Computed values

RPBE//rev-vdW-DF2 gives the elementary step Ru(C2H5)Cp(CO)2* → Ru(CH3CH)Cp(CO)2* + H* on the Ru(10-15) surface precovered with 8.9 NH species per nm² (slab area 1.69 × 10⁻¹⁴ cm² per cell) an apparent activation barrier, referenced to the gas-phase reactant of 1.72 eV.

rev-vdW-DF2 gives the reaction CH3OH* → CH3O* + H* on Mo(110) precovered with 6.2 I per nm² (1.12 nm² cell) (remark: this method missed its lab check on clean surfaces' barriers; any barrier to entering the layer is left out) an apparent activation barrier, referenced to the gas-phase reactant of -0.15 eV.

rev-vdW-DF2 gives the reaction CH3CH(CH3)OH* → CH3C(CH3)OH* + H* on Rh(111) precovered with 3.0 PF3 per nm² (1.01 nm² cell) (remark: this method missed its lab check on clean surfaces' barriers; any barrier to entering the layer is left out) an apparent activation barrier, referenced to the gas-phase reactant of -0.19 eV.

optB88-vdW//rev-vdW-DF2 gives the reaction Ir(EtCp)(chd)* → Ir(cyclo[C(CH2CH2)CHCHCHCH])(chd)* + H* on Ir(100) (chd: 1,3-cyclohexadiene) (remark: the same calculation in rev-vdW-DF2 missed its lab check) an apparent activation barrier, referenced to the gas-phase reactant of -0.90 eV.

optB88-vdW//rev-vdW-DF2 predicts that the reaction WOCl4* → WCl4* + O* on Si-terminated tetragonal WSi2(112) precovered with 14.5 Si per nm² (1.24 nm² cell) (remark: the same calculation in rev-vdW-DF2 missed its lab check on clean surfaces' barriers; the barrier may be too high, as the path starts above the reactants' lowest state; the saddle has no imaginary mode on a rigid slab; the search may have missed a lower arrangement of the layer; further bonds break past the saddle) has an apparent activation barrier, referenced to the gas-phase reactant of -1.34 eV.